Calculated properties

C in the Si(001) surface at a strain of +2.4% and Sb chemical potential Δμ = −0.48 eV | r²SCAN | surface energy per unit area 0.770 J m⁻² | threshold chemical potential for clearing -1.13 eV | averaged surface stress 0.0752 N/m | distance to the nearest phase transition 0.62 eV